DFT results

compound  space group  theory  result
cubic Bi2 Na1 O11 Sb3  Pn3̄  r2SCAN meta-GGA  elastic constant (C11) 248 GPa; elastic constant (C12) 63.0 GPa; elastic constant (C44) 44.6 GPa
PbCl2-type BaBrCl  -  r2SCAN+rVV10  elastic constant (C44) 2.2 GPa; elastic constant (C55) 4.9 GPa; elastic constant (C66) 16.1 GPa